Computed values

AgF6PdRb2 [I4/mmm, tetragonal], neutral F monovacancy (V(F)) (site 2 of 2), 30-atom supercell, elemental reference states / PET-MAD-S 1.6 (machine-learned potential) / defect formation energy: 3.04 eV